DFT results

According to PBE0-D3(BJ)//ωB97X-D3(BJ), the encounter complex of VCl₄ and HN(CH₃)₂ in the gas-phase protolysis yielding V(N(CH₃)₂)Cl₃ and HCl (doublet) (remark: not checked against measurements) has a ΔH_298 with respect to the isolated reactants of -84.9 kJ mol⁻¹.
At the r2SCAN level, an In atom (bonded to 4 O; to 5 O without the defect; 2.39 Å from the defect) at an O vacancy (charge +2; the missing O was bonded to 3 In and 1 Zn; nearest metals Zn at 2.1 Å, In at 2.2 Å, In at 2.4 Å, In at 2.6 Å and In at 3.5 Å) in In-Ga-Zn oxide (amorphous, 2:1:3 metal atomic ratio) (remark: not checked against measurements; a learned potential made the glass; includes a lasting rearrangement of the glass; without the cell's charged background, about 0.2 eV higher per unit of positive charge; with the core hole its sign may differ) shows an In 1s binding energy shift without final-state effects, relative to the In average in the defect-free film of 0.61 eV and a defect-induced initial-state shift in the In 1s binding energy of the same atom of 0.36 eV.
According to r2SCAN, an O atom (bonded to 2 Ga and 1 Zn at 1.78 to 2.02 Å) in amorphous Ga-Zn-O with Ga:Zn = 2:1 (defect-free, quenched sample 7) (remark: such values missed their lab check; a learned potential made the glass) has a C_Q(¹⁷O) of 5.70 MHz and an electric-field-gradient (EFG) asymmetry η of 0.46.
According to r²SCAN+rVV10, a surface Al atom (bonded to 3 N, and to F of the adsorbate; 1.8 Å below the adsorbate-free surface's top heavy atom) beside intact adsorbed HF on AlN(0001), with three F for every four top Al atoms (coverage 1.00 per nm²) (remark: the slab has an unscreened polarization field; partly dissociated, with a bond stretched by over 18%; a bond of the surface opens) has a distance from Al to its nearest bonded N neighbour of 1.88 Å, a maximum bond distance r_max(Al–N) of 1.89 Å and a substrate–adsorbate bond distance d(Al–F) of 1.77 Å.
According to r2SCAN, diffusion of the Co self-interstitial along the coincidence interface of Si-terminated CoSi2(111) with N-terminated WC-type TaN(0001) (matched at 7:12 surface cells, rotated by 10.9°, TaN strained by -2.2% and -2.2%) (remark: this method missed its lab check; an idealized interface; not relaxed in its magnetic state; a lower structure may exist; the clean interface may be only metastable) has an energy barrier to migration along [-101] of 1.66 eV, an energy barrier to migration along [1-21] of 1.66 eV, a minimum migration barrier over directions, relative to the bulk value of -1.04 eV and a migration barrier in the easiest direction minus the bulk's, plus the segregation energy of -1.09 eV.
According to HSE06, interstitial O near the Al₂O₃/Al₀.₂₅Ga₀.₇₅N(0001) interface (5.9 Å into the Al0.25Ga0.75N from interface 1, the Ga face, (0001), of Al0.25Ga0.75N against Al2O3, bonded to 1 Al + 3 Ga at charge +2, bonded to 1 Al + 2 Ga at charge -2) (remark: one site in one model; its depth differs with its charge; this method missed its lab check) has an effective correlation energy U_eff at charge state -1 of -1.06 eV.
According to RPBE-D3//r²SCAN+rVV10, MoO₂Cl₂ on clean anatase TiO₂(001) (coverage 0.78 per nm², intact) (remark: not checked against measurements; partly dissociated, with a bond stretched by over 18%; the real surface's reconstruction is left out; the surface is metastable, as it has a lower form; a bond of the surface opens) has an adsorption energy E_ads (negative = exothermic) of -2.67 eV.
According to r2SCAN, P on Si's site near the interface of SiO2 on Si(001) (model 3) (7.7 Å into the Si from interface 1) (remark: one site in one model; shallow levels aren't counted) has a stable charge state throughout the Si band gap of 1 e.
At the r2SCAN level, a (111) slab of lead selenide (PbSe) (Fm-3m) (17.8 Å slab, relaxed in the 1×1 cell, cut between atomic planes 1.78 Å apart, with Se outermost on one side and Pb on the other, on the side cut with Se outermost, for the outermost Se atom) (remark: may depend on the slab's thickness) shows a vertical shift from the bulk lattice site (positive towards the vacuum) of 0.25 Å, an in-plane displacement from the bulk position of 0.00 Å, a Bader charge of -0.65 e and a minimum Se-Pb distance of 2.872 Å.
According to DD-PBE0 on r²SCAN geometries, an isolated Ir atom dissolved in low-density a-SiO₂ (charge 0, mean over cells) (remark: not checked against measurements; the glass is a bond-switching model) has an Em (10 Å, from lowest-energy site) of 2.33 eV.
According to r²SCAN on HSE06 geometries, Ba on Hf's site next to Ti on Hf's site in monoclinic HfO2 (P21/c) (charge -3, spin 1/2, about C1 symmetry, nucleus: O with 3 Hf at 2.13 to 2.23 Å and 1 Ti at 2.24 Å, 2.24 Å from the atom with the most spin) (remark: in a test radical the isotropic part was over 25% off the all-electron value) has an isotropic hyperfine interaction with the oxygen-17 nucleus of -4.15 MHz and a ¹⁷O anisotropic hfi parameter (A∥ − a)/2 of -1.79 MHz.
According to ωB97M-V//ωB97X-D3(BJ), the gas-phase dissociative ionization e⁻ + SbCl2(SMe) → SbCl2 + SMe⁺ (rearranged) + 2 e⁻ (remark: not checked against measurements) has a thermodynamic threshold energy at 0 K of 10.35 eV.
At the rev-vdW-DF2 level, the reaction SiH4* → SiH3* + H* on Si-terminated MnP-type RhSi(011) (axes b < a < c) precovered with 4.4 PF3 per nm² (1.58 nm² cell) (remark: this method missed its lab check on clean surfaces' barriers; an adsorbed state may be short-lived; it may split as it lands; no saddle was found on the path) shows an Ea along the proposed path (from the adsorbed reactant) of 0.01 eV.
At the LAK on r²SCAN geometries level, an O atom (bonded to 1 Ga and 2 Zn; 1.77 Å from the defect) at interstitial H (charge +1; as a hydroxyl; nearest metals Zn at 2.3 Å, Zn at 2.3 Å, Ga at 2.4 Å, Zn at 2.5 Å and Ga at 3.0 Å) in amorphous Ga-Zn-O with Ga:Zn = 1:1 (remark: such values missed their lab check; a learned potential made the glass) shows a C_Q(¹⁷O) of 4.82 MHz.
At the HISS level, a C vacancy near the interface of nitrided SiO2 on the polar faces of 4H-SiC (6.4 Å into the 4H-SiC from interface 1, the Si face, (0001), of 4H-SiC against nitrided SiO2, at a site bonded to 4 Si) (remark: one site in one model; shallow levels aren't counted) shows a trap charge state in equilibrium with EF at Ev of 4H-SiC of 2 e and a stable charge state at the CBM of 4H-SiC of -2 e.
According to HSE06, the Al-Y pair (Al_La–Y_La) in hexagonal lanthanum oxide (P-3m1) (charge +1, spin 1/2, about C1 symmetry, nucleus: O with 1 Y at 2.30 Å, 3 La at 2.41 to 2.50 Å and 1 O at 2.47 Å, 2.47 Å from the atom with the most spin) (remark: a lower, rearranged state exists) has a local p-channel spin population (PAW-sphere projection) of 0.180 electrons.
At the HSE06 level, an O vacancy with added 2 F near the interface of monoclinic HfO2(001) on amorphous SiO2 (0.6 Å into the amorphous SiO2 from interface 1) (remark: one site in one model; not checked against measurements) shows a binding energy (positive if bound) relative to 2 free F atoms (Fermi level at mid-gap of monoclinic HfO2) of 8.32 eV and a binding energy (positive if bound) relative to 2 free F atoms (Fermi level at the CBM of monoclinic HfO2) of 11.50 eV.
According to r2SCAN, BAs (F-43m) (in shear on (110) along [1-10], other stresses relaxed) has a separation of the boron–arsenic neighbours most extended by the load when sheared to 38.5% strain of 2.147 Å, a separation of the boron–arsenic neighbours most extended by the load when sheared to 42% strain of 2.160 Å, a separation of the boron–arsenic neighbours most extended by the load when sheared to 45.5% strain of 2.175 Å and a separation of the boron–arsenic neighbours most extended by the load when sheared to 49% strain of 2.191 Å.
According to r²SCAN + transition-state theory with r²SCAN vibrations, Mo vacancy in MoSi2 (I4/mmm) (remark: this method missed its lab check on diffusion in compounds; a lower path may exist; uses lower magnetic states in which it wasn't relaxed; an unusually large prefactor, for which the harmonic approximation is untested) has a log₁₀ of the defect's own diffusivity parallel to c (cm²/s, not multiplied by defect concentration) at 300 °C of -63.7.
According to r²SCAN+rVV10//rev-vdW-DF2, CHOH adsorbed on Ru(0001) precovered with 1.9 (MeCp) per nm² (1.59 nm² cell) (remark: the same calculation in rev-vdW-DF2 missed its lab check on clean surfaces; an adsorbed state may be short-lived; the clean surface's cell may differ in width) has an adsorption energy penalty vs. the clean surface (positive = weaker binding) of 0.08 eV.
According to optB88-vdW//rev-vdW-DF2, the surface reaction MoF₆_ads → MoF₅_ads + F_ads on Mo(321) with 5.4 × 10¹⁴ cm⁻² of preadsorbed CH₃ (1.11 nm² cell) (remark: the same calculation in rev-vdW-DF2 missed its lab check on clean surfaces' barriers; it may split as it lands; further bonds break past the saddle) has an activation barrier relative to the adsorbed reactant of 0.00 eV.
According to HSE06 ΔSCF, an O atom (bonded to 3 Zn at 1.97 to 2.00 Å and 1 In at 2.27 Å; 4.6 Å from the defect's centre; 3.3 Å into the amorphous InGaZn4O7 from the interface) at an O vacancy with added N (charge +1; 0.2 Å into the amorphous HfO2 from the interface) in a stack of a-HfO₂ on a-InGaZn₄O₇ (remark: atoms' shifts narrowly missed their lab check; one small model of the interface) has an O 1s binding energy shift relative to the average inside the defect-free amorphous InGaZn₄O₇ of -0.14 eV.
According to PBEsol ΔSCF on r²SCAN+rVV10 geometries, a surface Ti atom (bonded to 5 N, and to F of the adsorbate; 0.1 Å below the adsorbate-free surface's top heavy atom) beside intact adsorbed CH3F on bare (100) face of TiN (coverage 0.86 per nm²) (remark: its lab check passed, but had no case like this; its calibration, in a metal, may not carry over) has a Ti 2p3/2 binding energy (referenced to the Fermi level, calibrated to one measured line) of 454.87 eV.
According to r²SCAN molecular dynamics, one impact of a neutral 5 eV F atom on Si(100)-(2×1), with one F on each dimer atom (incident along the normal, aimed at a point 0.1 Å from the highest Si atom, on a line that passes 0.59 Å from F 1.5 Å above the top and 0.10 Å from Si at the top, slab at 0 K, depths below the host's highest atom, negative above it) (remark: one trajectory, not a mean) has a projectile depth position (t = 459.1 fs) of -1.63 Å.